AsMo$_{3}$P$_{6}$SbW in Cm by DFT-LDA (remark: doubtful: it includes the strain energy of another functional's geometry) -> energy of mixing from WMo3P6As2 and WMo3P6Sb2 in the Cm structure 2.411 meV/atom